Simulation summary

Calculations on gaseous MnCp(CO)2(OH2) (name: aquadicarbonyl(cyclopentadienyl)manganese) with binary-encounter-Bethe (BEB) theory on G0W0 levels//ωB97X-D3(BJ) (remark: not checked against measurements) yield a ⟨σ_ion v⟩ for Maxwellian electrons at kT_e = 2 eV of 1.3e-15 m³/s, a ⟨σ_ion v⟩ for Maxwellian electrons at kT_e = 3 eV of 7.3e-15 m³/s, a ⟨σ_ion v⟩ for Maxwellian electrons at kT_e = 5 eV of 3.7e-14 m³/s and a ⟨σ_ion v⟩ for Maxwellian electrons at kT_e = 10 eV of 1.8e-13 m³/s.
Calculations on gaseous BeCl (name: beryllium monochloride) with binary-encounter-Bethe (BEB) theory on G0W0 levels//ωB97X-D3(BJ) (remark: not checked against measurements) yield a ⟨σ_ion v⟩ for Maxwellian electrons at kT_e = 2 eV of 2.4e-16 m³/s, a ⟨σ_ion v⟩ for Maxwellian electrons at kT_e = 3 eV of 1.7e-15 m³/s, a ⟨σ_ion v⟩ for Maxwellian electrons at kT_e = 5 eV of 9.9e-15 m³/s and a ⟨σ_ion v⟩ for Maxwellian electrons at kT_e = 10 eV of 4.6e-14 m³/s.